DFT results

Task: estimate the PBE0-D3(BJ) result for gaseous Bi(CF3)3.
Answer: interatomic distance between the central bismuth atom and the carbon atom of the ligand 2.316 angstrom, intrinsic atomic orbital charge on the central Bi 0.66 e and QTAIM atomic charge q(Bi) at the central atom 1.09 e

Task: estimate the PBE0-D3(BJ) result for gaseous BiMe2(hmds) (hmds: bis(trimethylsilyl)amido).
Answer: interatomic distance between the central bismuth atom and the carbon atom of the ligand 2.252 angstrom, interatomic distance between the central bismuth atom and the nitrogen atom of the ligand 2.175 angstrom, intrinsic atomic orbital charge on the central Bi 0.90 e and QTAIM atomic charge q(Bi) at the central atom 1.18 e

Q: What does ωB97X-D3(BJ) give for gaseous BiMe⁻ (doublet, anion of: methylbismuth)?
A: The Bi–C separation is 2.302 angstrom.

Task: estimate the PBE0-D3(BJ) result for gaseous Bi(iPr)Cl2.
Answer: interatomic distance between the central bismuth atom and the carbon atom of the ligand 2.265 angstrom, interatomic distance between the central bismuth atom and the chlorine atom of the ligand 2.445 angstrom, intrinsic atomic orbital charge on the central Bi 0.98 e and QTAIM atomic charge q(Bi) at the central atom 1.31 e

Task: estimate the PBE0-D3(BJ) result for gaseous BiMe2(OMe).
Answer: interatomic distance between the central bismuth atom and the carbon atom of the ligand 2.249 angstrom, interatomic distance between the central bismuth atom and the oxygen atom of the ligand 2.079 angstrom, intrinsic atomic orbital charge on the central Bi 1.00 e and QTAIM atomic charge q(Bi) at the central atom 1.25 e

Task: estimate the PBE0-D3(BJ) result for gaseous BiMe2F.
Answer: interatomic distance between the central bismuth atom and the carbon atom of the ligand 2.236 angstrom, interatomic distance between the central bismuth atom and the fluorine atom of the ligand 2.032 angstrom, intrinsic atomic orbital charge on the central Bi 1.10 e and QTAIM atomic charge q(Bi) at the central atom 1.32 e

Q: What does PBE0-D3(BJ) give for gaseous BiMe2I?
A: The interatomic distance between the central bismuth atom and the carbon atom of the ligand is 2.244 angstrom, the interatomic distance between the central bismuth atom and the iodine atom of the ligand is 2.818 angstrom, the intrinsic atomic orbital charge on the central Bi is 0.73 e and the QTAIM atomic charge q(Bi) at the central atom is 0.99 e.

Q: What does PBE0-D3(BJ) give for gaseous Bi(tBu)3?
A: The interatomic distance between the central bismuth atom and the carbon atom of the ligand is 2.320 angstrom, the intrinsic atomic orbital charge on the central Bi is 0.56 e and the QTAIM atomic charge q(Bi) at the central atom is 0.83 e.

Task: estimate the ωB97X-D3(BJ) result for gaseous BiMe2⁻ (singlet, anion of: dimethylbismuth).
Answer: distance from central Bi to ligand C 2.291 angstrom and angle between two Bi–C bonds 91 deg